First-principles data

crystal & space group & case & method & remark & result \\
\hline
Ni7Cu2 & P-31m & - & PET-OMat-S (machine-learned potential) & - & E$_{form}$ 0.0 eV atom⁻¹ \\
Ti3Co7 & C2/m & - & DFT (PBEsol) & - & mean atomic volume 11 Å3/atom \\
zirconium niobium iron phosphide ZrNbFe$_2$P$_2$ & Pmn2$_1$, #31 & - & r2SCAN meta-GGA & - & a-axis lattice constant 3.653 Å; lattice parameter b 6.219 Å; unit-cell edge length c 6.958 Å; volumetric mass density 7.516 g/cm^3; mean nearest-neighbour distance 2.370 Å; shortest Fe–neighbor distance in the first coordination shell 2.225 Å \\
C12H16CdN2S8 & C2/m & -1.6% biaxial strain in the (010) plane & HSE06+D3(BJ) & doubtful & orientationally averaged effective hole mass (harmonic average) 2.959 m_0 \\
Ir-Ni compound Ir$_2$Ni & Cmcm, #63 & - & DFT (PBEsol) & - & bulk modulus 334 GPa \\
Bi$_4$SiS$_4$ & Cc, #9 & - & PET-OMat-S (machine-learned potential) & - & mean atomic volume 31 Å3/atom \\
In$_3$AlP$_3$Bi & Pm, #6 & - & PET-OMAD-S (machine-learned potential) & - & E$_{form}$ -0.1 eV atom⁻¹ \\
tin platinum sulfide SnPt$_3$S$_8$ & C2/m, #12 & - & GFN1-xTB (tight binding) & - & calculated direct band gap 1.256 eV \\